| Compound | Symmetry | System | Functional | Remark | WF [eV] | lab value |
|---|---|---|---|---|---|---|
| Se2SnTaTe2 | - | two-dimensional crystal | PBE | doubtful | 5.21 | - |
| monoclinic GeNiPtSi (010) | P21/m | 7.1 Å thick layer | PW91 | - | 4.74 | - |
| HfSbCl | P3m1 | sheet, 3 layers | LDA | doubtful | 4.22 | - |
| LiFeP | P4/nmm | (100) surface, 7.3 Å film | rSCAN | doubtful | 4.37 | - |
| NbWSi4 | C2/m | (100) surface, 4.0 Å film | PBE | - | 4.48 | - |
| BiSbSe2Te | - | iodine replacing tellurium (I_Te) in a sheet, with 14.3% iodine | PBE+D3 | - | 4.40 | - |
| orthorhombic ordered Hf0.5ZrTi0.5N (010) | Amm2 | 3.8 Å thick layer | PBEsol | - | 3.59 | - |
| cubic manganese metal (Mn) | P4132 | (001) surface, 7.4 Å thick layer | LDA | doubtful | 4.72 | Mn (α, I-43m): work function = 3.83 eV |
| MnP-type palladium monosilicide (100) | - | 13.9 Å thick layer | WC | - | 4.86 | - |
| r-Al2Ti (001) | - | 12.1 Å thick layer | PBEsol | - | 4.33 | - |
| tetragonal Fe2PdRu (110) | P4/mmm | 4.2 Å thick layer | PBEsol | not the ground state | 4.82 | - |
| Hf4ZrC5 | C2/m | (100) surface, 4.7 Å film | PBEsol | - | 4.01 | - |
| orthorhombic nickel monosilicide (001) | Pnma | 11.2 Å thick layer | PBE | - | 4.44 | NiSi (Pnma): work function = 4.84 eV (approximate value) |
| monoclinic S2Se2SnZr | Pm | two-dimensional crystal, 3L | PBE+D3(BJ) | doubtful | 6.01 | - |
| TiGe2 | - | (010) film, about 11 Å thick, with Si for the outermost Ge | r2SCAN | - | 4.67 | - |
| monoclinic SSeTa | P21/m | two-dimensional crystal, 2L | r2SCAN+D3(BJ) | - | 4.98 | - |
| NiBr2 | - | S substituting for Br in a sheet, 1 in 24 | PBEsol | - | 5.38 | - |
| orthorhombic MoOS (100) | Cmmm | 13.8 Å thick layer | PBE | - | 4.89 | - |
| B2 CoTi (110) | Pm-3m | 12.7 Å thick layer | PBEsol | - | 4.18 | - |
| zirconium mononitride (ZrN) | - | (10-10)-oriented film, ~11 Å thick, outermost N replaced by P | PBEsol | - | 4.88 | - |
| L10 FeNi (110) | - | 5.2 Å thick layer | PBE | - | 4.49 | - |
| 1T-titanium diselenide | - | two-dimensional crystal, 3L | r2SCAN | - | 5.47 | - |
| tetragonal As2Pd2Sr (100) | I4/mmm | 4.4 Å thick layer | LDA | doubtful | 4.04 | - |
| B27 titanium monosilicide (001) | - | 9.9 Å thick layer | PBE | - | 4.08 | - |
| monoclinic CoIrSi2 (001) | P21 | 4.6 Å thick layer | PBE | - | 4.70 | - |
| Pt2Mo-type Ni2V (100) | - | 6.2 Å thick layer | PBEsol | - | 4.50 | - |
| tantalum disilicide (TaSi2) | - | (001)-oriented film, ~8 Å thick, outermost Si replaced by Ge | PBE | - | 4.10 | - |
| tetragonal NTaV (100) | P4/nmm | 4.6 Å thick layer | PBEsol | - | 3.98 | - |
| orthorhombic ordered TiGa0.5Al0.5 (110) | Pmmm | 9.3 Å thick layer | PBE | - | 4.28 | - |
| orthorhombic manganese arsenide (MnAs) | Pnma | (100) surface, 10.8 Å thick layer | PBEsol | - | 4.87 | - |
| MoPt | - | (001) film, about 10 Å thick ({10-10} on the underlying hexagonal axes), with Ag for the outermost Pt | vdW-DF-cx | - | 4.73 | - |
| AgLi2Sn2 | - | (001)-oriented film, ~10 Å thick, indexed on the ordered crystal's axes, outermost Li replaced by Cd | r2SCAN | - | 4.40 | - |